TiN(001)/a-SiO2/TiN(001) stack with 1.7 extra O atoms per nm², Si atom (bonded to 2 O at 1.63 to 1.70 Å and 2 N at 1.64 to 1.76 Å; bonded to the added N; 2.1 Å into the amorphous SiO2 from the electrode's outer plane) at N on O's site (1.9 Å into the amorphous SiO2 from the electrode's outer plane) in a stack
functional: r2SCAN ΔSCF
remark: atoms' shifts narrowly missed their lab check; one small model of the interface; the oxide's binding energies are probably too high
Si 2p BE (vs. E_F, calibrated to one measured line): 102.17 eV

TaN(001)/a-SiO2/TaN(001) stack with 4.0 extra O atoms per nm², Si atom (bonded to 3 O at 1.63 to 1.65 Å and 1 Si at 2.41 Å; 1.5 Å from the defect's centre; 3.0 Å into the amorphous SiO2 from the electrode's outer plane) at an O vacancy (3.9 Å into the amorphous SiO2 from the electrode's outer plane) in a stack
functional: LAK ΔSCF on r2SCAN geometries
remark: atoms' shifts narrowly missed their lab check; one small model of the interface; the oxide's binding energies are probably too high
Si 2p BE (vs. E_F, calibrated to one measured line): 102.70 eV

monoclinic HfO2(010) sandwiched between Pt(111) electrodes, added Si atom (bonded to 5 O at 1.68 to 1.79 Å; 3.2 Å into the monoclinic HfO2(010) from the electrode's outer plane) at Si on Hf's site (3.2 Å into the monoclinic HfO2(010) from the electrode's outer plane) in a stack
functional: r2SCAN ΔSCF
remark: atoms' shifts narrowly missed their lab check; one small model of the interface; atoms move off their sites; the oxide's binding energies are probably too high
Si 2p BE (vs. E_F, calibrated to one measured line): 102.40 eV